Within DFT (PBEsol), O-deficient orthorhombic Pca2_1 ZrO2 with uncompensated vacancies on 3.12% of the O sites (lattice-matched to the (111) plane of the polar phase at +2% biaxial strain, in its own lowest-energy orientation, Zr32O62 supercell) (remark: not checked against measurements) is found to have a shortest lattice parameter of the pseudocubic cell of 5.086 Å, a middle pseudocubic lattice parameter of 5.090 Å and a maximum pseudocubic lattice parameter of 5.298 Å.